First-principles data

formula; case; method; remark; result
reaction Ni(Me-amd)2* → Ni(CH3NC(CH3)NCH2)(Me-amd)* + H* on Al/Ni-terminated NiAl(110) precovered with 7.3 CH3 per nm²; 1.64 nm² cell, Me-amd: N,N'-dimethylacetamidinate; harmonic transition-state theory on r2SCAN+rVV10//rev-vdW-DF2; "the same calculation in rev-vdW-DF2 missed its lab check on clean surfaces' barriers; the surface itself rearranges; a bond is so stretched that an adsorbate may be little more than its pieces; the layer rearranges into a higher form than its reference, and a lower one may exist; the barrier may be far too high, as the path may not begin at the reactant's lowest pose; may be too fast, as any rise to the separated fragments isn't counted"; "log10(kf/s⁻¹) at 200 °C -2.7; log10(kf/s⁻¹) at 300 °C 0.0; log10(kf/s⁻¹) at 400 °C 1.8"
H loss from adsorbed cyclopentadienyl to give cyclo[CCHCHCHCH]* and H* on Ir(100); -; harmonic transition-state theory on r2SCAN+rVV10//rev-vdW-DF2; the same calculation in rev-vdW-DF2 missed its lab check on barriers; "log10(kf/s⁻¹) at 200 °C 0.8; log10(kf/s⁻¹) at 300 °C 3.0; log10(kf/s⁻¹) at 400 °C 4.6; 300 °C reverse rate constant per site at unit coverages, log10(k/s⁻¹) 6.3"
the reaction AlFI2* → AlI2* + F* on Al-terminated D023-ZrAl3(110); -; harmonic transition-state theory on optB88-vdW//rev-vdW-DF2; the same calculation in rev-vdW-DF2 missed its lab check on barriers; "log10(kf/s⁻¹) at 200 °C 8.2; log10(kf/s⁻¹) at 300 °C 9.0; log10(kf/s⁻¹) at 400 °C 9.6; 300 °C reverse rate constant per site at unit coverages, log10(k/s⁻¹) 10.6; log10 of the reactive uptake coefficient per gas-surface collision at T = 300 °C 0.0"
elementary step RuCl2(CO)3* + Si* ⟶ RuCl(CO)3* + SiCl* on Si-precovered Ru(0001) at 12.6 Si per nm²; cell cross-section 1.59 nm^2; harmonic transition-state theory on rev-vdW-DF2; "this method missed its lab check on clean surfaces' barriers; the surface itself rearranges; an adsorbed state may be short-lived; it may split as it lands; the layer has a lower arrangement that the search missed; the barrier may be far too high, as the path may not begin at the reactant's lowest pose; the search may have missed a lower arrangement of the layer; may be too fast, as any rise to the separated fragments isn't counted"; "log10 of the forward rate coefficient in s⁻¹ per surface site at 200 °C, for unit coverages of the reactants 2.9; log10 of the forward rate coefficient in s⁻¹ per surface site at 300 °C, for unit coverages of the reactants 4.5; log10 of the forward rate coefficient in s⁻¹ per surface site at 400 °C, for unit coverages of the reactants 5.7"
the reaction PtF2* → PtF* + F* on Pt(111); -; harmonic transition-state theory on r2SCAN+rVV10//rev-vdW-DF2; the same calculation in rev-vdW-DF2 missed its lab check on barriers; "log10(kf/s⁻¹) at 200 °C 8.5; log10(kf/s⁻¹) at 300 °C 9.3; log10(kf/s⁻¹) at 400 °C 9.9; 300 °C reverse rate constant per site at unit coverages, log10(k/s⁻¹) 9.3"
elementary step RhF6* → RhF5* + F* on C2H5-covered Rh(111) with 5.0 preadsorbed C2H5 per nm²; cell cross-section 1.01 nm^2; harmonic transition-state theory on RPBE//rev-vdW-DF2; may be too fast, as any rise to the separated fragments isn't counted; "log10(kf/s⁻¹) at 200 °C 5.6; log10(kf/s⁻¹) at 300 °C 7.0; log10(kf/s⁻¹) at 400 °C 8.0"
reaction HfCpCl3* → HfCpCl2* + Cl* on Si-terminated HfSi(210) (axes b < c < a); -; harmonic transition-state theory on r2SCAN+rVV10//rev-vdW-DF2; the same calculation in rev-vdW-DF2 missed its lab check on barriers; "log10(kf/s⁻¹) at 200 °C 8.1; log10(kf/s⁻¹) at 300 °C 8.9; log10(kf/s⁻¹) at 400 °C 9.5; 300 °C reverse rate constant per site at unit coverages, log10(k/s⁻¹) 4.7; log10 of the reactive uptake coefficient per gas-surface collision at T = 300 °C 0.0"
reaction Ru(chd)(CO)3* → Ru(CO)3* + chd* on Al-terminated RuAl(100) precovered with 6.2 CH3 per nm²; 1.61 nm² cell, chd: 1,3-cyclohexadiene; harmonic transition-state theory on optB88-vdW//rev-vdW-DF2; "the same calculation in rev-vdW-DF2 missed its lab check on clean surfaces' barriers; DFT didn't follow the whole path; may be too fast, as any rise to the separated fragments isn't counted"; "log10(kf/s⁻¹) at 200 °C 3.2; log10(kf/s⁻¹) at 300 °C 4.8; log10(kf/s⁻¹) at 400 °C 6.0; log10 γ (reaction probability per gas-phase collision with the surface, no blocking by the layer, 300 °C) -6.4"
SiCl3F(a) → SiCl3(a) + F(a) on Ti5Si3(0001)-Si/Ti; -; harmonic transition-state theory on optB88-vdW//rev-vdW-DF2; "the same calculation in rev-vdW-DF2 missed its lab check on barriers; the program warned about an electronic state; the barrier may be too low, as DFT didn't follow the whole path"; "log10(kf/s⁻¹) at 200 °C 8.9; log10(kf/s⁻¹) at 300 °C 9.5; log10(kf/s⁻¹) at 400 °C 9.9; 300 °C reverse rate constant per site at unit coverages, log10(k/s⁻¹) -4.6; log10 of the reactive uptake coefficient per gas-surface collision at T = 300 °C 0.0"
reaction SiH3N(CH3)2* → N(CH3)2* + SiH3* on Si-terminated MnP-type RhSi(011) (axes b < a < c) precovered with 10.1 F per nm²; cell cross-section 1.58 nm^2; harmonic transition-state theory on r2SCAN+rVV10//rev-vdW-DF2; "the same calculation in rev-vdW-DF2 missed its lab check on clean surfaces' barriers; the surface itself rearranges; the layer rearranges into a lower form than its reference; it may split as it lands; the layer has a lower arrangement that the search missed; the barrier may be far too high, as the path may not begin at the reactant's lowest pose; counts from the reactant's rearranged layer; the top may be too high, as its layer is in a higher form than the reactant's; may include a further rebuilding of the surface; only an estimate, as no saddle converged; may be too fast, as any rise to the separated fragments isn't counted; further bonds break past the saddle"; "log10(kf/s⁻¹) at 200 °C 9.4; log10(kf/s⁻¹) at 300 °C 9.8; log10(kf/s⁻¹) at 400 °C 10.1"
W(110) surface reaction step Zn(C2H5)(s) + WOF4(s) → Zn(C2H5)F(s) + WOF3(s), with (s) denoting an adsorbed surface species; -; harmonic transition-state theory on RPBE//rev-vdW-DF2; "a lower path, on which other bonds change too, may exist; only an estimate, as no saddle converged"; "log10 of the forward rate coefficient in s⁻¹ per surface site at 200 °C, for unit coverages of the reactants 0.3; log10 of the forward rate coefficient in s⁻¹ per surface site at 300 °C, for unit coverages of the reactants 2.6; log10 of the forward rate coefficient in s⁻¹ per surface site at 400 °C, for unit coverages of the reactants 4.1"
the reaction Hf(N(CH3)2)3(NH3)(Cp)* → Hf(N(CH3)2)3(Cp)* + NH3* on Hf/N-terminated HfN(100); -; harmonic transition-state theory on RPBE//rev-vdW-DF2; -; "log10(kf/s⁻¹) at 200 °C 10.3; log10(kf/s⁻¹) at 300 °C 10.8; log10(kf/s⁻¹) at 400 °C 11.1; 300 °C reverse rate constant per site at unit coverages, log10(k/s⁻¹) 6.7"
elementary step H2O2* → OOH* + H* on CO-covered Mo(110) with 12.5 preadsorbed CO per nm²; cell cross-section 1.12 nm^2; harmonic transition-state theory on rev-vdW-DF2; "this method missed its lab check on clean surfaces' barriers; the barrier may be far too high, as the path may not begin at the reactant's lowest pose; only an estimate, as no saddle converged; may be too fast, as any rise to the separated fragments isn't counted; a reactant or product has no intact minimum"; "log10(kf/s⁻¹) at 200 °C 8.5; log10(kf/s⁻¹) at 300 °C 9.3; log10(kf/s⁻¹) at 400 °C 9.9"
reaction Al(acac)I2* → AlI2* + acac* on Al/Cu-terminated θ-CuAl2(101); acac: acetylacetonate; harmonic transition-state theory on r2SCAN+rVV10//rev-vdW-DF2; "the same calculation in rev-vdW-DF2 missed its lab check on barriers; the path may rise further; only an estimate, as no saddle converged"; "log10(kf/s⁻¹) at 200 °C 13.0; log10(kf/s⁻¹) at 300 °C 13.1; log10(kf/s⁻¹) at 400 °C 13.1; log10 of the reactive uptake coefficient per gas-surface collision at T = 300 °C 0.0"
chlorine loss from adsorbed SiHCl2 (SiHCl2* → SiHCl* + Cl*) on the Si/Ti-terminated C54-TiSi2(131) slab with bulk axes a < b < c; -; harmonic transition-state theory on rev-vdW-DF2; "this method missed its lab check on barriers; no saddle, as the path falls straight to the products"; "log10(kf/s⁻¹) at 200 °C 12.9; log10(kf/s⁻¹) at 300 °C 12.7; log10(kf/s⁻¹) at 400 °C 12.6; 300 °C reverse rate constant per site at unit coverages, log10(k/s⁻¹) 4.6"
SiCl4* → SiCl3* + Cl* on I-precovered, Si-terminated NbSi2(10-12) (5.2 I/nm²); cell cross-section 1.53 nm^2; harmonic transition-state theory on RPBE//rev-vdW-DF2; "the surface itself rearranges; may be too fast, as any rise to the separated fragments isn't counted; the reactant is unbound in this method, so this means little"; "log10(kf/s⁻¹) at 200 °C -10.0; log10(kf/s⁻¹) at 300 °C -6.1; log10(kf/s⁻¹) at 400 °C -3.5"